According to DFT-PBEsol, In4SbN3 (space group P-43m) has a theoretical density of 6.665 g/cm3, an average distance from each atom to its closest neighbor of 2.293 angstrom, a lattice parameter a of 5.374 angstrom, an average distance between Sb and its 4 nearest neighbours of 2.630 angstrom and an average distance between N and its 4 nearest neighbours of 2.244 angstrom.